Simulation summary

Ni$_{8}$Cu$_{3}$Ga$_{4}$Sn$_{2}$Ge$_{2}$ [Pm, #6] by DFT-r2SCAN (remark: +0.18 eV and +0.27 eV on other faces) → r2SCAN E$_{ad}$(CH$_{3}$) 0.40 eV
rutile-type ruthenium oxide(110) by DFT-r2SCAN → r2SCAN E$_{ad}$(CH$_{3}$) 0.06 eV, E$_{ads}$(H) − E$_{ads}$(CH$_{3}$) (r²SCAN) -1.09 eV
Co4GeSi7 [P-43m], (111) surface, slab: large by DFT-r2SCAN → r2SCAN E$_{ad}$(CH$_{3}$) 0.09 eV